First-principles data

nickel(111)/nickel monoboride (010); r²SCAN+rVV10; work of separation: 3.59 J/m²; shortest distance across: 1.93 Å; contact potential: -0.18 eV